{"compound": "orthorhombic BaZn2AlGe", "space_group": "Imm2", "method": "PET-MAD-S 1.6 (machine-learned potential)", "shear modulus (VRH average) [GPa]": 37.97, "E_Hill [GPa]": 92.20, "Hill-averaged Poisson ratio": 0.214, "longitudinal sound velocity vl (polycrystalline) [km s⁻¹]": 4.310, "transverse acoustic velocity vT in polycrystalline form [km s⁻¹]": 2.600, "ΘD (elastic) [K]": 306.6}
{"compound": "HfSn3S3Se5", "space_group": "P3m1", "method": "rVV10", "shear modulus (VRH average) [GPa]": 19.27, "E_Hill [GPa]": 48.92, "second-order elastic constant C11 [GPa]": 105.9, "second-order elastic constant C12 [GPa]": 28.71, "second-order elastic constant C13 [GPa]": 15.87}